{"formula": "Ti4C2GeSn (11-20) surface", "sg": "#187", "case": "6.2 Å thick", "xc": "HSE06", "density of states within about 0.2 eV of the Fermi level [states/eV per atom]": 0.392}
{"formula": "ZrSn4S2Se8", "sg": "#8", "case": "two-dimensional crystal, 2L", "xc": "rVV10", "calculated smallest direct gap [eV]": 0.400}
{"formula": "BaInTeO6", "sg": "P312", "case": "neutral Ba interstitial, 27-atom cell, from the pure elements", "xc": "PBEsol", "formation energy [eV]": -6.83}
{"formula": "Ba3Sc2Cu2O5S2", "sg": "#139", "case": "Pd replacing Cu (Pd_Cu), site fraction 1/4", "xc": "r2SCAN", "remark": "doubtful: the moment doesn't fit the electron count, so bands are partly filled on this k-mesh", "net spin moment of the cell [μB]": 0.750, "largest spin moment on one atom [μB]": 0.223}
{"formula": "Nb3W2Mo intermetallic", "sg": "#99", "case": "(110)-oriented surface, 4.5 Å thick", "xc": "PET-OMAD-S (machine-learned potential)", "surface energy [J/m2]": 2.70}
{"formula": "Al2Ga2PSb3", "sg": "#38", "xc": "LDA", "volume [Å³/atom]": 25.9}
{"formula": "SrAu2Zn2 intermetallic", "sg": "#139", "xc": "PBEsol+SOC", "formation energy [eV/atom]": -0.50}
{"formula": "Y3NiSn5 intermetallic", "sg": "#189", "case": "(10-10)-oriented surface, 6.6 Å thick", "xc": "r2SCAN+rVV10", "density of states within about 0.2 eV of the Fermi level [states/eV per atom]": 0.501}